1. KAuCl2(11-20) surface in P6_3/mmc, film 12.4 angstroms in thickness: WC ionization energy 5.6 eV
2. SrInAlTe4, (100) thin film, with a thickness of about 12 Å, orientation given in the ordered crystal's own axes: HISS ionization energy 6.2 eV
3. CaPb2Br6, neutral Pb vacancy in a sheet, 27 atoms per supercell: HSE06 ionization energy 7.5 eV
4. KAg2VO4(100) surface in I-42m, film 5.8 angstroms in thickness: LDA ionization energy 5.4 eV